Computed values

[rev-vdW-DF2//r²SCAN+rVV10] amorphous Al2O3 with 7.2 OH per nm², reaction MoF6 → MoF5* + F* at a full inhibitor layer of ethanol (bound by EtOH + OH* → C2H5O* + H2O; 5.4 per nm²), less one molecule per cell,, 1.11 nm² cell (remark: not checked against measurements; one patch of a glass that a learned potential made; other bonds change too; the slab has a lower form): reaction energy (from the separated reactants to the adsorbed products) = -0.80 eV
[HSE06 (partly with r²SCAN force constants) + T-matrix and Boltzmann transport] bromellite (BeO), V_O, neutral defects, 1 × 10²⁰ cm⁻³, directionally averaged (remark: the same calculation in r2SCAN missed its lab check; a lower structure may have been missed; this charge state may not be the stable one): reduction of the lattice thermal conductivity at 300 K = 36 %, added thermal resistivity at 300 K = 1.4 m K/kW
[unimolecular rate theory on CCSD(T)//PBE0-D3(BJ)] gaseous TaCp(CO)4, N2 bath gas at 100 Pa, reactant at 10 Pa (remark: the same calculation in ωB97M-V missed its lab check on main-group rates; the fastest channel needs a change of spin, so may be far slower; a ground state's spin is unsure): log10 of an upper bound on the total one-step unimolecular decomposition rate in s⁻¹ (100 °C) = -9.3, log10 of an upper bound on the total one-step unimolecular decomposition rate in s⁻¹ (200 °C) = -3.4, log10 of an upper bound on the total one-step unimolecular decomposition rate in s⁻¹ (300 °C) = 0.4, log10 of an upper bound on the total one-step unimolecular decomposition rate in s⁻¹ (400 °C) = 3.1, temperature at which an upper bound on the total one-step unimolecular decomposition rate reaches 0.01 s⁻¹ = 230 °C
[r²SCAN+rVV10//rev-vdW-DF2] dissociation of adsorbed Ti(NH3)F2 into adsorbed Ti(NH2)F2 and H on the N/Ti-terminated TiN(100) surface (remark: this method puts whole depositions too far uphill): reaction energy (each species adsorbed separately) = -0.31 eV